Computed values

With BEEF-vdW on rev-vdW-DF2 geometries, we obtain for an ordered monolayer of the thiol C12H26S (R-SH → RS* + H*, R = dodecyl, H* on a surface anion) on bare rutile TiO2(110) (3.49 molecules per nm², 2 per cell) (remark: not checked against measurements; sensitive to the slab's thickness; protons moved, so the layer isn't quite the equation's product) a reaction energy per molecule (from the uncoated surface and the gas, negative if favourable) of -1.15 eV.

With transition-state theory on optB88-vdW//r2SCAN+rVV10, we obtain for the reaction Ru(tmm)(CO)3 → Ru(CO)3* + tmm* (Ru(tmm)(CO)3 = tricarbonyl(trimethylenemethane)ruthenium) at a full inhibitor layer of 2,2,6,6-tetramethyl-3,5-heptanedione (enol) (bound by Hthd → C11H19O2* + ½ H2; 1.3 per nm²) on bare Cu(111) slab (1.48 nm² cell, gas at 10 Pa) (remark: not checked against measurements; from a constrained structure, not a true saddle; the inhibitors move aside, over an unknown barrier; the top may be a constrained point on the way into the layer; with estimated vibrations) a log10 of the net rate per site in s⁻¹, ignoring competing reactions (150 °C) of -9.2, a log10 of the net rate per site in s⁻¹, ignoring competing reactions (250 °C) of -7.5 and a log10 of the net rate per site in s⁻¹, ignoring competing reactions (350 °C) of -6.8.

Calculations on the CsCl-type IrAl(110) / 7.9 Cl atoms per nm² / CsCl-type IrAl(110) junction (listed from the bottom up, close-packed rows parallel) with r²SCAN (remark: an idealized interface) yield a mean Bader charge of the interlayer's Cl atoms of -0.62 e, a shortest Cl-Al distance of 2.67 Å and a shortest Cl-Ir distance of 2.50 Å.

Calculations on gaseous Ni(MeCp)2⁺ (cation of: bis(methylcyclopentadienyl)nickel) with ωB97M-V//ωB97X-D3(BJ) yield a ground-state spin multiplicity of 2.